Simulation summary

compound & system & method & remark & defect level (+4/+3) above E$_{V}$ of a-Hf$_{0.5}$Zr$_{0.5}$O$_{2}$ [eV] \\
\hline
an O vacancy with added N near the interface of amorphous Hf0.5Zr0.5O2 on amorphous SiO2 & 1.2 Å into the amorphous Hf0.5Zr0.5O2 from interface 1 & r2SCAN & one site in one model; a metastable level in HSE06; the defect moves or rebonds away from this site; includes a wider rearrangement of the stack; an unsure charge correction; the same calculation in HSE06 missed its lab check & 1.66 \\